RPBE gives Ta at the Σ17 (530)[001] symmetric tilt grain boundary in bcc Mo (one solute atom per 0.87 nm²) (remark: only its sign in r2SCAN was checked against measurements) a Δ(2γ_int) per solute atom in the Rice-Wang model, solute at its most stable site on either fracture surface (negative = embrittling) of 0.09 eV.
DFT-PBEsol gives W at the Σ7 (0001) twist grain boundary in hcp Ru (one solute atom per 1.33 nm²) (remark: only its sign in r2SCAN was checked against measurements) a Δ(2γ_int) per solute atom in the Rice-Wang model, solute at its most stable site on either fracture surface (negative = embrittling) of -0.20 eV.